Computed values

Calculations on Ga substituting for As at the Ga core of a pure-edge Lomer dislocation in GaAs [F-43m, #216] (Burgers vector 1/2⟨110⟩, line along ⟨110⟩, glide plane (001), core structure: 5/7 ring, one defect per 16.0 Å of line) with HSE06 on r²SCAN geometries (remark: not checked against measurements; the crystal between the cell's cores is strongly sheared) yield a most stable charge state at the dislocation core with the Fermi level 47% of the way up the gap of 0.00 e, a lowest-formation-energy charge state in the bulk crystal, E_F − E_V = 47% of E_g of -1 e, a (+2/0) transition level above the bulk valence band maximum for the defect at the dislocation core of 0.34 eV, a (0/-1) transition level above the bulk valence band maximum for the defect at the dislocation core of 0.64 eV, an ε(+1/0) − E_VBM in the bulk of 0.13 eV and an ε(0/-1) − E_VBM in the bulk of 0.33 eV.
With HSE06 on r²SCAN geometries, we obtain for Sc on Si's site at the Si core of the basal 30° Shockley partial in SiC [P63mc] (4H polytype, Burgers vector 1/3⟨1-100⟩, line along ⟨11-20⟩, glide plane (0001), core structure: glide set, with its core atoms paired along the line, one defect per 12.3 Å of line) (remark: not checked against measurements) a thermodynamically stable defect charge state at the core, midgap Fermi level of -1 e, a most stable charge state in the bulk with the Fermi level at mid-gap of -1 e, a (+1/-1) transition level above the bulk valence band maximum for the defect at the dislocation core of 1.36 eV and an ε(0/-1) − E_VBM in the bulk of 0.38 eV.
Calculations on P on S's site at the S core of the 30° Shockley partial in ZnS [F-43m] (Burgers vector 1/6⟨112⟩, line along ⟨110⟩, glide plane (111), core structure: glide set, unreconstructed, one defect per 15.2 Å of line) with HSE06 on r²SCAN geometries (remark: not checked against measurements) yield a thermodynamically stable defect charge state at the core, midgap Fermi level of 1 e, a most stable charge state in the bulk with the Fermi level at mid-gap of -1 e, an ε(+1/0) − E_VBM in the bulk of 0.04 eV and an ε(0/-1) − E_VBM in the bulk of 0.80 eV.
With HSE06 on r²SCAN geometries, we obtain for N-site As at a full basal ⟨a⟩ screw dislocation in GaN [P63mc, #186] (Burgers vector 1/3⟨11-20⟩, line along ⟨11-20⟩, core structure: shuffle set, in the middle of a six-membered ring, one defect per 12.7 Å of line) (remark: not checked against measurements) a thermodynamically stable defect charge state at the core, midgap Fermi level of 0.00 e, a most stable charge state in the bulk with the Fermi level at mid-gap of 0.00 e, a (+2/0) transition level above the bulk valence band maximum for the defect at the dislocation core of 1.26 eV and an ε(+1/0) − E_VBM in the bulk of 0.38 eV.